anatase TiO2 (100) (bulk I41/amd, free-standing slab, 12 cation layers), pristine surface by one-shot HSE06 on r²SCAN+rVV10 orbitals and geometries (remark: not checked against measurements; one-shot gaps come out too wide in this compound; the k-mesh can miss a band edge) -> electron affinity χ referenced to the bulk CBM on the side with the higher vacuum level 4.06 eV, E_vac − E_CBM(bulk) at the face with the lower vacuum level 4.04 eV
pristine p(2×2)-reconstructed Si(100) with buckled dimers, C atom (bonded to F and 2 C, and to Si of the surface; one of 2 alike) of intact adsorbed hexafluorobutadiene, coverage 0.85 × 10¹⁴ cm⁻² by r²SCAN+rVV10 -> internuclear distance of the carbon-fluorine bond 1.37 Å, shortest C–C bond 1.57 Å, longest C–C bond length 1.62 Å, r(C_ads–Si_surf) 2.02 Å, vertical distance above the highest heavy atom of the adsorbate-free surface 1.3 Å